Calculated properties

Q: What does PBE0-D3(BJ) on r²SCAN+rVV10 geometries give for the reaction Si-N + HCl → Si-Cl + H-N of one molecule with one Si-N bond in hydrogenated amorphous silicon carbon nitride (SiCN:H) with 39 at.% H (model composition Si36N22C28H54) (at one 1.77 Å bond picked for a low transition state, with the attacked Si bonded to 1 H, 1 N and 2 C, and the leaving N to 1 H and 2 Si at angles of 114° and 121° to the bond) (remark: the glass is a bond-switching model)?
A: The calculated gap of the cell at Γ (before the molecule comes) is 5.49 eV, the calculated gap of the cell at Γ (with the molecule beside it, before it reacts) is 5.54 eV and the calculated gap of the cell at Γ (in the product) is 5.63 eV.

Task: estimate the PBE0-D3(BJ) on r²SCAN+rVV10 geometries result for the reaction Si-CH3 + HF → Si-F + CH4 of one molecule with one Si-CH3 bond in hydrogenated amorphous silicon carbide (SiC:H) with 42% H (modelled as Si40C44H60) (at one 1.85 Å bond picked for a low transition state, with the attacked Si bonded to 4 C, and the leaving C to 3 H and 1 Si at angles of 105°, 111° and 116° to the bond) (remark: the glass is a bond-switching model).
Answer: calculated gap of the cell at Γ (before the molecule comes) 4.57 eV, calculated gap of the cell at Γ (with the molecule beside it, before it reacts) 4.57 eV, calculated gap of the cell at Γ (at the transition state) 4.54 eV and calculated gap of the cell at Γ (in the product) 4.58 eV

Q: What does r²SCAN+rVV10 give for the reaction Si-O + NH3 → Si-NH2 + H-O of one molecule with one Si-O bond in amorphous-phase SiO2 (attack at the Si of one SiO4 unit, 1.61 Å bond taken as typical, leaving O shared by 2 Si with a bridging angle of 158°) (remark: a learned potential made the glass)?
A: The calculated gap of the cell at Γ (before the molecule comes) is 6.23 eV, the calculated gap of the cell at Γ (with the molecule beside it, before it reacts) is 5.83 eV, the calculated gap of the cell at Γ (at the transition state) is 5.16 eV and the calculated gap of the cell at Γ (in the product) is 5.20 eV.

Task: estimate the PBE0-D3(BJ) on r²SCAN+rVV10 geometries result for the reaction Si-O + NH3 → Si-NH2 + H-O of one molecule with one Si-O bond in amorphous-phase Si2N2O (scission of a representative 1.64 Å bond, with 1 O and 3 N around the attacked silicon and 2 Si subtending 114° at the leaving oxygen) (remark: a learned potential made the glass).
Answer: calculated gap of the cell at Γ (before the molecule comes) 4.96 eV and calculated gap of the cell at Γ (with the molecule beside it, before it reacts) 5.00 eV

Q: What does PBE0-D3(BJ) on r²SCAN+rVV10 geometries give for the reaction Si-O + HBr → Si-Br + H-O of one molecule with one Si-O bond in porous organosilicate glass (SiCOH) with a CH3:Si ratio of 2:3 (Si27C18O45H54 model) (at one 1.63 Å bond in a bridge with Si–O–Si angle 151°, chosen for an energetically low product, nearest neighbours 3 O and 1 C for the attacked Si and 2 Si for the leaving O) (remark: the glass is a bond-switching model)?
A: The calculated gap of the cell at Γ (before the molecule comes) is 7.77 eV, the calculated gap of the cell at Γ (with the molecule beside it, before it reacts) is 7.53 eV, the calculated gap of the cell at Γ (at the transition state) is 6.58 eV and the calculated gap of the cell at Γ (in the product) is 7.59 eV.

Q: What does PBE0-D3(BJ) on r²SCAN+rVV10 geometries give for the reaction P-O + HF → P-F + H-O of one molecule with one P-O bond in B/P co-doped amorphous silica (3 B and 2 P per 14 Si, Si28B6P4O75 supercell) (local environment of one typical 1.57 Å bond: 4 O around the attacked P, 1 P and 1 Si around the departing O, with a 134° bond angle at the latter) (remark: the glass is a bond-switching model; the highest of 2 saddles; the H passes by way of another atom; a higher saddle may lie on the way)?
A: The calculated gap of the cell at Γ (at the transition state) is 7.47 eV.

Task: estimate the PBE0-D3(BJ) on r²SCAN+rVV10 geometries result for the reaction Si-O + HBr → Si-Br + H-O of one molecule with one Si-O bond in organosilicate glass (SiCOH) with CH3/Si = 1 (Si22C22O33H66 model) (at one 1.64 Å bond picked for a low transition state, with the attacked Si bonded to O at 1.61, O at 1.64, O at 1.64 and C at 1.84 Å, and the leaving O to 2 Si at an angle of 127° to the bond) (remark: the glass is a bond-switching model).
Answer: calculated gap of the cell at Γ (before the molecule comes) 7.60 eV, calculated gap of the cell at Γ (with the molecule beside it, before it reacts) 7.72 eV, calculated gap of the cell at Γ (at the transition state) 6.94 eV and calculated gap of the cell at Γ (in the product) 7.67 eV

Q: What does PBE0-D3(BJ) on r²SCAN+rVV10 geometries give for the reaction Y-O + H2O → Y-OH + H-O of one molecule with one Y-O bond in amorphous-phase Y2O3 (one 3.91 Å bond, chosen for its low-lying saddle point, between the attacked Y (bonded to 5 O) and the leaving O (bonded to 3 Y, at 81°, 89° and 136° to the bond)) (remark: a learned potential made the glass; the molecule falls apart with no barrier; the attacked bond doesn't fully break)?
A: The calculated gap of the cell at Γ (in the product) is 5.99 eV.

Task: estimate the PBE0-D3(BJ) on r²SCAN+rVV10 geometries result for the reaction Nb-O + H2O → Nb-OH + H-O of one molecule with one Nb-O bond in amorphous Nb2O5 (at one 3.99 Å bond picked for a low transition state, with the attacked Nb bonded to 6 O, and the leaving O to 2 Nb at angles of 55° and 167° to the bond) (remark: a learned potential made the glass).
Answer: calculated gap of the cell at Γ (before the molecule comes) 4.87 eV

Task: estimate the PBE0-D3(BJ) on r²SCAN+rVV10 geometries result for the reaction Si-O + H2 → Si-H + H-O of one molecule with one Si-O bond in SiCO glass without hydrogen (carbon content 9 at.%, represented by Si42C10O64) (attack at the Si of one SiO4 unit, 1.63 Å bond taken as typical, leaving O shared by 2 Si with a bridging angle of 134°) (remark: the glass is a bond-switching model).
Answer: calculated gap of the cell at Γ (before the molecule comes) 7.16 eV, calculated gap of the cell at Γ (with the molecule beside it, before it reacts) 7.19 eV, calculated gap of the cell at Γ (at the transition state) 6.76 eV and calculated gap of the cell at Γ (in the product) 7.23 eV

Q: What does r²SCAN+rVV10 give for the reaction Zn-O + H2O → Zn-OH + H-O of one molecule with one Zn-O bond in amorphous-phase Zn2SiO4 (a single bond of length 1.93 Å selected for low TS energy, target Zn bound to 4 O, departing O bound to 1 Si plus 2 Zn at 107° and 117° from the bond) (remark: a learned potential made the glass)?
A: The calculated gap of the cell at Γ (before the molecule comes) is 2.74 eV and the calculated gap of the cell at Γ (with the molecule beside it, before it reacts) is 2.76 eV.

Task: estimate the PBE0-D3(BJ) on r²SCAN+rVV10 geometries result for the reaction B-N + H2 → B-H + H-N of one molecule with one B-N bond in amorphous SiBCN with 8 at.% H (Si28B24N54C8H10 model) (at one 1.44 Å bond picked for a low product, with the attacked B bonded to 2 N and 1 C, and the leaving N to 1 H and 2 B at angles of 104° and 114° to the bond) (remark: the glass is a bond-switching model; this glass's gap and easiest reactions may be those of defects).
Answer: calculated gap of the cell at Γ (before the molecule comes) 4.09 eV, calculated gap of the cell at Γ (with the molecule beside it, before it reacts) 4.09 eV and calculated gap of the cell at Γ (in the product) 4.24 eV

Task: estimate the PBE0-D3(BJ) on r²SCAN+rVV10 geometries result for the reaction Si-N + HCl → Si-Cl + H-N of one molecule with one Si-N bond in amorphous-phase Si3N4 (attack at the Si of one SiN4 unit, 1.65 Å bond taken as typical, leaving N shared by 2 Si with a bridging angle of 129°) (remark: a learned potential made the glass; the molecule splits at another bond first; the attacked bond doesn't fully break).
Answer: calculated gap of the cell at Γ (in the product) 5.11 eV

Q: What does r²SCAN+rVV10 give for the reaction Si-O + H2 → Si-H + H-O of one molecule with one Si-O bond in organosilicate glass (SiCOH) with 25% of the bridging O atoms replaced by CH2 (Si32C16O48H32 supercell) (attack on Si bonded to 3 O and 1 C, cleaving one 1.63 Å bond to O that bridges 2 Si at 127°, site chosen for low TS energy) (remark: the glass is a bond-switching model; the highest of 2 saddles)?
A: The calculated gap of the cell at Γ (at the transition state) is 5.15 eV.